{"formula": "Se2Br", "sg": "C2/m", "xc": "r2SCAN+D3(BJ)", "volume [Å³/atom]": 27.9}